DFT results

An O atom (neighbours Ga at 1.83 Å (which has 5 O), In at 2.10 Å (5 O), In at 2.16 Å (4 O); 3.34 Å from the defect) at an O vacancy (charge 0; the missing O was bonded to 3 In and 1 Zn; nearest metals In at 1.7 Å, In at 1.8 Å, In at 2.7 Å, Zn at 2.7 Å and In at 3.6 Å) in non-crystalline In–Ga–Zn oxide with [In]:[Ga]:[Zn] = 5:1:3 was studied in r2SCAN ΔSCF (remark: not checked against measurements; a learned potential made the glass), where its O 1s binding energy relative to the average for oxygen in the defect-free film equals -0.28 eV. Within r2SCAN ΔSCF, an O atom (of a hydroxyl; neighbours Ga at 1.99 Å (which has 5 O), In at 2.23 Å (4 O), In at 2.33 Å (6 O); H at 1.033 Å; 1.03 Å from the defect) at an O vacancy holding two H (charge +2; as one H on metal and a hydroxyl; the missing O was bonded to 3 In and 1 Zn; nearest metals In at 1.9 Å, In at 2.3 Å, Zn at 2.6 Å, In at 2.8 Å and In at 3.4 Å) in non-crystalline In–Ga–Zn oxide with [In]:[Ga]:[Zn] = 10:1:1 (remark: a learned potential made the glass; without the cell's charged background, about 0.2 eV higher per unit of positive charge) is found to have an O 1s binding energy relative to the average for oxygen in the defect-free film of 1.29 eV.